First-principles data

We ran DFT-r2SCAN on triclinic AgZn3InO5 [No. 1] and found that its CBM effective mass is 0.12 m0.